DFT results

tetragonal Cd₂HgS₂Te in I4̄m2, (100) facet, 6.5 Å film / HSE / surface energy: 0.28 J/m²
LaNiSiN in P4/nmm, neutral Ni vacancy, 32-atom cell, from the pure elements / HSE (remark: doubtful: it includes the strain energy of another functional's geometry) / formation energy: 2.14 eV
LaAl3Si in I4mm, In substituting for Al (5-fold site), 1 in 15 / vdW-DF-cx / density of states within about 0.4 eV of the Fermi level: 0.464 states/eV per atom
orthorhombic ordered Mn₂Ga₀.₅Al₀.₅ in Cmmm, (100) facet, 3.9 Å film / HISS / work function: 4.48 eV
Cu2GaFeS4 in C2 / r²SCAN / density: 4.282 g/cm³ / mean distance to the nearest neighbour: 2.287 Å / mean distance from Fe to its 4 nearest neighbours: 2.287 Å
monoclinic Pd₂Au₆Al in C2/m, (100) facet, 7.0 Å film / PET-OMAD-S (machine-learned potential) / surface energy: 1.12 J/m²
monoclinic ordered Hf₀.₅Zr₀.₂₅Ti₀.₂₅PtS₄ in C2/m / optB88-vdW (remark: doubtful: it includes the strain energy of another functional's geometry) / energy of mixing from HfZrPt2S8 and HfTiPt2S8 in the P2/m structure: -0.483 meV/atom
monoclinic NaHgSe in C2/m, (010) facet, 10.7 Å film / LDA (remark: doubtful: it includes the strain energy of another functional's geometry) / surface energy: 0.29 J/m²
Ba5Ta4O15 in P-3m1, Nb substituting for Ba (site 1 of 3), 1 in 5 / GGA-PBEsol / lattice constant a: 5.705 Å / lattice constant c: 11.94 Å / mean distance from the doped site to its 12 nearest neighbours: 2.725 Å / change in volume per atom: -0.995 %
CsRbAg6Te2S2 in Cm / HSE / theoretical band gap: 2.64 eV
cubic ceria, (111) facet, 9.3 Å film / r²SCAN+D4 / electron affinity: 4.39 eV; vs expt.: CeO2 (Fm-3m): electron affinity 4 eV (from conduction band minimum versus vacuum)
monoclinic Cs₂Tl₃Br₅ in C2/m / r²SCAN (remark: doubtful) / hole mass (harmonic mean over directions): 1.390 m_e